Simulation summary

compound & space group & method & perceptual lightness L* & CIELAB a* & colour coordinate b* & CIELAB chroma \\
\hline
TaMoPt$_6$ & Pmm2 & r2SCAN & 81 & 1 & -2 & 3 \\
Ba$_2$AgTeO$_6$ & Fm-3m & r2SCAN & 35 & 48 & 8 & 48 \\
PdGaAl$_4$ & I4$_1$/amd & r2SCAN & 79 & -2 & -10 & 10 \\
Y2Pd3Ge4 & Cmce & r2SCAN & 79 & 1 & 6 & 6 \\
Zr$_2$CoCuGe$_2$ & P3m1 & r2SCAN & 78 & 0.00 & 4 & 4 \\
PmPo & Fm-3m & r²SCAN+rVV10 & 48 & 19 & -9 & 21 \\
Pd13Tl9 & P-3m1 & r2SCAN & 81 & 1 & 7 & 7 \\
Ca$_2$Ir$_2$InSn$_3$ & Cm & r2SCAN & 73 & -1 & 2 & 2 \\